{"formula": "perovskite (BaTiO₃)_8 containing 1 Ba-site Na and 1 Ti-site Nb", "case": "one special quasirandom structure, stress-free", "xc": "HSE06 on r2SCAN+rVV10 geometries", "remark": "not checked against measurements", "energy relative to 0.875 perovskite BaTiO3 + 0.125 perovskite NaNbO3 [meV per formula unit]": 34.7}